We ran HSE06+D3(BJ) on ordered Ge0.5Si0.5O2 [C2/m] and found that its theoretical band gap is 5.0 eV. Measurements on unstrained SiO2 (phase not stated) find a band gap of 9.0 eV (indirect). We ran HSE06 hybrid DFT on silica [C2/c] (-1.6% biaxial strain parallel to (010)) and found that its theoretical band gap is 7.4 eV. Experiment gives GaAs (F-43m) a band gap of 1.43 eV (bulk). We ran GW (G0W0 from PBE) on zinc-blende GaAs [F-43m] and found that its theoretical band gap is 1.3 eV. When HfZrTi2O8 [Cm] is calculated with PBE0, the theoretical band gap is 5.2 eV.